Simulation summary

[MS-PBEl] BaPt₄Ga (F4̄3m, cubic): density of states within about 0.2 eV of the Fermi level = 0.284 states/eV per atom
[HSE06] CsBe₂Cl₅ (C2, monoclinic): shear modulus (Hill average) = 7.86 GPa, Young's modulus (Hill average) = 19.07 GPa, Poisson's ratio (Hill average) = 0.214, longitudinal speed of sound in a polycrystal = 2.925 km/s, transverse speed of sound in a polycrystal = 1.765 km/s, elastic Debye temperature = 193.6 K